DFT results

HSE gives Ta5Mn4Fe [P4/mmm] a mean atomic volume of 14 Å3/atom.

PET-OMAD-S (machine-learned potential) gives ScAuGa [P-62m, #189] a mean atomic volume of 18 Å3/atom.